Simulation summary

* VWSi4 (C2/m, #12), (110) surface plane, 11.7 Å film: r2SCAN density of states N(E) averaged over approximately EF ± 0.2 eV 0.450 states/eV per atom
* CaMnSi (P4/nmm, #129), (100) surface plane, 7.9 Å film: LDA density of states N(E) averaged over approximately EF ± 0.2 eV 0.631 states/eV per atom, spin polarization near the Fermi level 2.07 %, maximum atom-resolved spin moment 2.989 μB
* Au3AgIn (P3m1), (11-20) surface, 4.6 Å film: r2SCAN (remark: doubtful) density of states N(E) averaged over approximately EF ± 0.2 eV 0.259 states/eV per atom
* HfZr4N5 (I4/m), (001) surface, 4.5 Å film: vdW-DF-C09 (remark: doubtful) density of states N(E) averaged over approximately EF ± 0.2 eV 0.517 states/eV per atom
* YBr (P-3m1, #164): r2SCAN+SOC density of states N(E) averaged over approximately EF ± 0.2 eV 1.384 states/eV per atom, ⟨vF⟩ 2.007 10⁵ m/s
* NbMo5, slab cut parallel to the (100) plane, about 8 Å thick ({111} on the underlying cubic axes), with Ta for the outermost Mo: r2SCAN+SOC density of states N(E) averaged over approximately EF ± 0.2 eV 0.893 states/eV per atom
* TaNbN (P3m1, #156), (11-20) surface plane, 7.7 Å film: PBEsol density of states N(E) averaged over approximately EF ± 0.2 eV 0.619 states/eV per atom
* TiTaRu2 (P4/mmm): PBEsol density of states N(E) averaged over approximately EF ± 0.2 eV 0.780 states/eV per atom, ⟨vF⟩ 3.309 10⁵ m/s